Computed values

Compound  Space group  System  Functional  Remark  Highest Γ-point phonon frequency [1/cm]
lead zirconium nitride (PbZrN2)  #166  -  BEEF-vdW  without LO-TO splitting  528
Sc-Ni compound ScNi2  #227  2.5 GPa  AM05  without LO-TO splitting  348
Ti2W3Si2C7  #160  -  PET-OMat-S (machine-learned potential)  without LO-TO splitting  751
yttrium phosphide (Y2P)  #129  -  PET-MAD-S 1.6 (machine-learned potential)  without LO-TO splitting  248
Ag-Zn-Al compound Ag2Zn5Al  #139  initial structure: I4/mmm  SevenNet-0 (machine-learned potential)  without LO-TO splitting  204
BeSnPBi  #9  -  PET-OMAD-S (machine-learned potential)  without LO-TO splitting  616
Cd3MgSSe3  P3m1  -  PET-MAD-S 1.6 (machine-learned potential)  without LO-TO splitting  309
Mg4STe3  R3m  -  r²SCAN  without LO-TO splitting  365